Calculated properties

rVV10 gives In3GaN3Sb [Cm] a calculated band gap of 0.00 eV. HSE12 predicts that MoC [Cmcm] (at 12 GPa) has a volume of 10.3 Å³ per atom. revM06 gives Na2YKI5Br [P1] a calculated band gap of 6.24 eV. r2SCAN meta-GGA predicts that CdBePH [P3m1] has an energy of formation of 0.03 eV per atom.